DFT results

O vacancy in a-InGaZnO4 (quench rate 270 K/ps), Fermi level at the conduction band minimum, against ½O2 | r2SCAN (remark: a learned potential made the glass; not checked against measurements) | standard deviation over samples of the lowest formation energy plus long-range migration barrier (charge +2) 0.15 eV
amorphous In-Ga-Zn-O (In:Ga:Zn = 2:1:3), Zn atom (bonded to 4 O at 1.92 to 2.07 Å) (the highest in coupling of 3 such), defect-free, quenched sample 2 | HSE06 on r2SCAN geometries (remark: such values missed their lab check; a learned potential made the glass) | quadrupole coupling C_Q of ⁶⁷Zn 24.5 MHz
single Ni atom on freestanding monolayer h-BN with a single B vacancy whose 3 rim atoms are exchanged for O | HSE06+rVV10 on r2SCAN+rVV10 geometries (remark: not checked against measurements; an electronic state is unsure; assumes that the spin changes freely) | barrier to pass through the sheet from where it lands 1.84 eV
substitutional P at a top-layer Al site of the Al-terminated RuAl(100) surface | RPBE on rescaled rev-vdW-DF2 geometries (remark: the same calculation in rev-vdW-DF2 missed its lab check on pure metals) | substitution energy (P taken from gaseous PH3 minus 3/2 H2, Al returned to solid Al) 0.04 eV | segregation energy (from the like site 5.8 Å deep, negative if this site is favored) -0.05 eV
TaN–monoclinic HfO2–TaN junction with all three layers (001)-oriented, O atom (bonded to 2 Hf at 1.93 to 2.15 Å and 1 Ta at 2.11 Å; 2.0 Å into the monoclinic HfO2(001) from the electrode's outer plane) in a stack | PBEsol ΔSCF on r2SCAN geometries (remark: atoms' shifts narrowly missed their lab check; one small model of the interface; the stack has a lower, rebuilt form; the shift's zero is unsure by a few tenths of an eV) | core-level O 1s binding-energy shift (relative to the mean line 3 to 5.5 Å from the metal in the monoclinic HfO2(001)) -0.26 eV | initial-state part of the O 1s shift (relative to the mean line 3 to 5.5 Å from the metal in the monoclinic HfO2(001)) -0.20 eV | final-state (screening) part of the O 1s shift (relative to the mean line 3 to 5.5 Å from the metal in the monoclinic HfO2(001)) -0.06 eV
Cl on O's site in amorphous Ga-Zn oxide (Ga:Zn = 1:5), charge +1, as a chloride ion, with Cl bonded to Ga at 2.27 Å, Zn at 2.34 Å, Zn at 2.48 Å | r2SCAN (remark: a learned potential made the glass) | highest harmonic wavenumber of the defect's atoms, with the host held 298 cm-1 | Bader charge of that Cl -0.64 e
thermal atomic layer deposition of NiAl from Ni(PF3)4, followed by AlCl3 and then H2, on the mixed Al/Ni-terminated NiAl(110) surface, doses: 10 Pa for 2 s then 100 Pa for 10 s then 100 Pa for 10 s, with 5 s purges | a mean-field microkinetic model on optB88-vdW//rev-vdW-DF2 (worse than guessing on published processes) (remark: this model missed its lab check; no growth of NiAl; that may be false, as this functional puts deposition too far uphill) | net Al growth per cycle (100 °C) 0.00 atoms/nm² | net Ni growth per cycle (100 °C) 0.00 atoms/nm² | net Al growth per cycle (200 °C) 0.00 atoms/nm² | net Ni growth per cycle (200 °C) 0.00 atoms/nm² | net Al growth per cycle (300 °C) 0.00 atoms/nm² | net Ni growth per cycle (300 °C) 0.00 atoms/nm²
lutetium-doped ZrO2, antipolar orthorhombic phase (Pbca), 18.8% of cation sites doped, 4.69% of oxygen sites vacant as compensation, stress-free, one quasi-random Zr26Lu6O61 cell | r2SCAN+rVV10 (remark: not checked against measurements; a more distorted form of the stress-free antipolar phase is lower) | shortest edge of the pseudocubic cell 5.107 Å | middle edge of the pseudocubic cell 5.122 Å | longest edge of the pseudocubic cell 5.240 Å
adsorbed SiI2 on the silicon-terminated (210) surface of TiSi (indexed with b < c < a) | detailed balance with unit sticking on rev-vdW-DF2 (remark: this method missed its lab check on binding energies; a bond is so stretched that an adsorbate may be little more than its pieces) | log10 of the desorption rate constant in s⁻¹ (200 °C) -14.1 | log10 of the desorption rate constant in s⁻¹ (300 °C) -8.7 | log10 of the desorption rate constant in s⁻¹ (400 °C) -4.9
single Ga atom on suspended h-BN monolayer with a tetravacancy centred on one N whose 6 edge atoms are each terminated by one H | RPBE on r2SCAN+rVV10 geometries (remark: not checked against measurements) | barrier to pass through the sheet from where it lands 1.25 eV
HfCl4 adsorbed on GaAs(110), with one OH on each top Ga and one H on each top As, coverage 0.74 per nm², reacted: split into HfCl3 (on O) and Cl (on Ga), 1 Hf-Cl bond opened | ωB97M-V//r2SCAN+rVV10 (remark: not checked against measurements; the surface is metastable, as it has a lower form; other products may be lower) | reactive adsorption energy from the gas (negative if exothermic) -2.26 eV
two-atom system of uncharged Mn and Zr in free space, lowest electronic state found, classical scattering by the repulsive part of the potential, Mn striking Zr at rest, by laboratory energy | scalar-relativistic r2SCAN (remark: not checked against measurements) | nuclear stopping cross section (at 160 eV) 266 eV Å² | nuclear stopping cross section (at 481 eV) 524 eV Å² | nuclear stopping cross section (at 1602 eV) 1000 eV Å² | nuclear stopping cross section (at 4807 eV) 1550 eV Å²
elementary step Si3H8* → SiH3SiH2* + SiH3* over silicon-terminated ZrSi2(021) indexed with c < a < b | optB88-vdW//rev-vdW-DF2 (remark: the same calculation in rev-vdW-DF2 missed its lab check; a pose with a barely broken bond is lower; the saddle is mainly another motion than the bond's breaking) | activation barrier from the adsorbed reactant 0.20 eV
gas-phase reaction SiMe3(OMe) + NH3 → SiMe2(NH2)(OMe) + CH4 | CCSD(T)//PBE0-D3(BJ) | reaction enthalpy at 298 K -67.9 kJ/mol
one K atom on free-standing monolayer h-BN with a four-atom hole (one N and its three neighbours), where it lands, in a periodic sheet of 68 atoms | r2SCAN+rVV10 | highest filled level relative to the vacuum (on the atom's side) -5.40 eV | lowest empty level relative to the vacuum (on the atom's side) -4.68 eV
monoclinic hafnium dioxide (P21/c), point defect F(i), net spin 1 μB at charge 0 and 0 μB at charge -1, in a metastable form at charge 0 | r2SCAN + one-dimensional multiphonon theory with HSE06 coupling (remark: the host also self-traps holes; from an extrapolated curve; near or past the s-wave limit, so it only shows fast capture; such values missed their lab check badly, and real capture can be far faster) | direct multiphonon capture cross-section at 300 K (hole capture at charge -1) 7.3e-15 cm²
CuAl (C2/m), point defect Ni(Cu), the 4i Cu site whose nearest neighbor is Al at 2.49 Å, cell with β = 125° | r2SCAN + defect scattering theory (remark: not checked against measurements) | residual resistivity in the dilute limit (averaged over directions) 1.10 μΩ cm per at.% | residual resistivity in the dilute limit (along a) 1.26 μΩ cm per at.% | residual resistivity in the dilute limit (along b) 0.870 μΩ cm per at.% | residual resistivity in the dilute limit (along c) 1.08 μΩ cm per at.%
amorphous Ga2O3, Ga atom (bonded to 4 O at 1.85 to 1.91 Å), defect-free, quenched sample 3 | r2SCAN (remark: such values missed their lab check; a learned potential made the glass) | quadrupole coupling C_Q of ⁷¹Ga 32.7 MHz | field-gradient asymmetry η 0.20
gaseous PMe2(SMe), name: (methanethiolato)dimethylphosphine | binary-encounter-Bethe (BEB) theory on Hartree-Fock orbitals with an ωB97M-V threshold (remark: not checked against measurements) | total electron-impact ionization cross section at 70 eV 16.2 Å² | total electron-impact ionization cross section at 100 eV 15.4 Å² | total electron-impact ionization cross section at 200 eV 11.8 Å² | total electron-impact ionization cross section at 500 eV 6.70 Å² | total electron-impact ionization cross section at 1000 eV 4.01 Å²
gas-phase dissociative electron attachment e⁻ + OsMe → Os⁻ + CH3 | PBE0-D3(BJ)//ωB97X-D3(BJ) (remark: not checked against measurements) | thermochemical threshold energy at 0 K 1.59 eV
clean Si(001)-2×1, strained by +3.0% in its plane, reaction As (second layer) + Si (top layer) → As (top layer) + Si (second layer) (direct exchange between the top two layers; the two bonded atoms swap places directly, with no adatom or vacancy to help), 2.51 nm² cell | HSE06-D3(BJ)//r2SCAN+rVV10 (remark: not checked against measurements; a bare dimer is flat rather than buckled in some state; a higher saddle may lie on the way; a structure isn't fully relaxed; its electronic state is in doubt; on this stretched face a flat dimer may be lower) | activation barrier 1.44 eV | reverse barrier (from an intermediate) 2.25 eV
adsorbate-free Ir(111), reacted CoCp(CO)2 (split into C5H5Co (on Ir) and 2 × CO (on Ir)), coverage 0.98 per nm² | r2SCAN on r2SCAN+rVV10 geometries (remark: other products may be lower) | work function with the adsorbate 4.85 eV
Fe(C3H4N2)2(H2O)4³⁺ (aq), octahedral, sextet, ligand bound by 2 ring N, protonated at ring N ×2; ligand, in any protonation state: imidazole | ωB97M-V/SMD//B3LYP-D4 with no outer waters | HOMO energy -9.631 eV | LUMO energy (may be a diffuse state) -2.324 eV | continuum solvation energy -1620.9 kJ/mol | dipole moment (about the center of mass) 11.46 D
Ga-doped SiGe (F-43m, 8.7×10²⁰ cm⁻³, 3.7% of Si sites substituted), ordered alloy, periodic array of neutral dopants, at the undoped r2SCAN lattice, no spin-orbit coupling | HSE06 on r2SCAN geometries (remark: this method missed its lab check) | theoretical change in the band gap (undoped host with as many holes in jellium) -0.012 eV | optical effective mass (undoped host with as many holes in jellium) 0.326 m_e | unscreened plasma energy (undoped host with as many holes in jellium) 1.92 eV